trigonal MoTiN<sub>2</sub> [P-3m1, trigonal] was studied in TPSS, where its mean atomic volume equals 9.9 Å3/atom.